Computed values

[HSE06@PBE] GaN (gallium mononitride), (10-10) surface, t_film = 5.6 Å: ionization potential (IP) = 6.58 eV; vs measured: GaN (P63mc): ionisation energy 7.5 eV (p-type; sum of electron affinity and band gap)
[HSE] ZnSe (zinc monoselenide), (110)-oriented film, thickness ≈ 8 Å, S substituted for the outermost Se: ionization potential (IP) = 6.47 eV
[r2SCAN+D3(BJ)] SnSSe (Cm), nanosheet, number of layers: 2 (remark: doubtful): ionization potential (IP) = 6.45 eV
[GGA-PBE] InGa2As3(010) surface (Imm2), t_film = 6.2 Å: ionization potential (IP) = 4.98 eV